We ran r²SCAN on NaSi5As2 in C2/m and found that its mass density is 2.92 g/cm³ and its crystal binding energy relative to isolated atoms is 3.95 eV atom⁻¹.
When LaY35UMo5O72 in P1 is calculated with GGA-PBEsol, the mass density is 5.57 g/cm³ and the energy relative to the most stable decomposition products is 17 meV per atom.
When CsRb5BaBi4Zr4O18 in P2/m is calculated with r²SCAN, the mass density is 5.67 g/cm³, the energy relative to the most stable decomposition products is 44 meV per atom and the crystal binding energy relative to isolated atoms is 5.09 eV atom⁻¹.
We ran r²SCAN+rVV10 on Ti3TaVO11 (titanium tantalum vanadium oxide) in P2_1/m and found that its mass density is 4.93 g/cm³, its energy relative to the most stable decomposition products is 63 meV per atom and its crystal binding energy relative to isolated atoms is 6.79 eV atom⁻¹.
We ran r²SCAN on intermetallic Cu9Pb2Sn8 in P-3m1 and found that its mass density is 8.57 g/cm³, its energy relative to the most stable decomposition products is 41 meV per atom, its crystal binding energy relative to isolated atoms is 3.47 eV atom⁻¹ and its DOS at EF is 0.32 per eV per atom.
When NiMnAl2O6 in R3 is calculated with r²SCAN+U, the mass density is 4.89 g/cm³ and the energy relative to the most stable decomposition products is 28 meV per atom.
We ran r²SCAN+rVV10 on BaIrO5 (barium iridium oxide) in P-1 and found that its mass density is 7.20 g/cm³, its energy relative to the most stable decomposition products is 125 meV per atom and its crystal binding energy relative to isolated atoms is 4.78 eV atom⁻¹.
When TlCaSn2N2 (thallium calcium tin nitride) in P-3m1 is calculated with r²SCAN+rVV10, the mass density is 7.48 g/cm³, the crystal binding energy relative to isolated atoms is 3.89 eV atom⁻¹ and the DOS at EF is 0.137 per eV per atom.